trigonal GaAlAsSb (space group P3m1), Sn_Ga, 1 in 9
functional: SevenNet-l3i5 (machine-learned potential)
ΔE_sub: 0.4 eV

monoclinic TaNb3P4 (space group C2), O_P (site 3 of 3), 1 in 16
functional: DFT-PBE
remark: doubtful: it includes the strain energy of another functional's geometry
ΔE_sub: -0.3 eV

cubic Be4NiSi (space group F-43m), Al_Be, 1 in 16
functional: RPBE
remark: doubtful: it includes the strain energy of another functional's geometry
ΔE_sub: 1.5 eV

trigonal NbSnS2Se2 (space group P3m1), Sb_S (next to 3 Nb), 1 in 8
functional: PBE+D3(BJ)
ΔE_sub: 1.8 eV

PbSnSSe (space group R3m), Sb substituting for Pb, 1 in 7
functional: PET-OMAD-S (machine-learned potential)
ΔE_sub: 0.9 eV

tetragonal YSc2InN4 (space group I4/mmm), Pb_Sc, 1 in 8
functional: DFT-PBEsol
ΔE_sub: 6.3 eV

Cu2O (space group Pn-3m), F substituting for O, 1 in 8
functional: SevenNet-l3i5 (machine-learned potential)
ΔE_sub: 0.6 eV

fluorite-type strontium difluoride, In_Sr, 1 in 8
functional: PBE+D3
remark: doubtful: it includes the strain energy of another functional's geometry
ΔE_sub: 6.0 eV

trigonal Mo2SSe3 (space group P3m1), As_Se (site 2 of 3), 1 in 12
functional: rev-vdW-DF2
ΔE_sub: 1.3 eV

orthorhombic TaNbN2 (space group Imm2), C_N (next to 4 Nb and 2 Ta), 1 in 16
functional: DFT-PBE
ΔE_sub: 1.5 eV

MgCdS2 (space group R3m), Cl substituting for S (next to 1 Cd and 3 Mg), 1 in 14
functional: DFT-PBEsol
ΔE_sub: 1.0 eV

trigonal MoReS3Se (space group P3m1), As_Se, 1 in 4
functional: optB88-vdW
remark: doubtful: it includes the strain energy of another functional's geometry
ΔE_sub: -0.4 eV

PtI2 (space group P-1), Au substituting for Pt, 1 in 12
functional: DFT-PBE
remark: doubtful: it includes the strain energy of another functional's geometry
ΔE_sub: 0.2 eV

triclinic Ge11Si (space group P1), Al_Ge (site 3 of 11), 1 in 22
functional: PET-MAD-S 1.6 (machine-learned potential)
ΔE_sub: 0.0 eV

rhombohedral TlAlPAs (space group R3m), Cd_Tl (next to 1 As and 3 P), 1 in 8
functional: DFT-r2SCAN
remark: doubtful: it includes the strain energy of another functional's geometry
ΔE_sub: -0.4 eV

orthorhombic CoNiB (space group Ima2), Fe_Ni, 1 in 8
functional: DFT-PBEsol
ΔE_sub: -0.1 eV